Compound, Space group, Case, Theory, Remark, Result
Ga3AlSe4, P63mc, "neutral Al vacancy, 48-atom cell, from the pure elements", PET-OMAD-S+D3(BJ) (machine-learned potential), -, formation energy E_f 2.91 eV
rhombohedral NdOF, -, "(11-20) surface, 3.9 Å slab", MACE-MPA-0 (machine-learned potential), -, surface energy per unit area 0.84 J/m^2
IrCoNi₄Al₆, I4mm, -, HSE06, -, density of states within about 0.4 eV of the Fermi energy 0.323 states/eV per atom
ScHfPd₆, P4/mmm, "Cd dopant on a Pd site (next to 4 Hf and 8 Pd), 1 of 24 replaced", r2SCAN, "doubtful: the average over energy may be far from the value at the Fermi level itself, and can even change the other way", density of states within about 0.4 eV of the Fermi energy 0.154 states/eV per atom
Co₃Zn₂Ge₂, R-3m, "(0001) surface, 12.9 Å slab", HSE06, doubtful: it includes the strain energy of another functional's geometry, surface energy per unit area 1.27 J/m^2
HfIrSn, F-43m, -, HSE06, -, density of states within about 0.2 eV of the Fermi energy 0.979 states/eV per atom; avg. Fermi velocity vF 3.438 10⁵ m/s
Sc6MnAs2, P-62m, -, PET-OMat-S (machine-learned potential), without LO-TO splitting, maximum zone-center phonon frequency (no LO-TO splitting) 256 1/cm
Ni₃CuAl₂, Cmmm, -, r2SCAN+rVV10, -, density of states within about 0.4 eV of the Fermi energy 0.456 states/eV per atom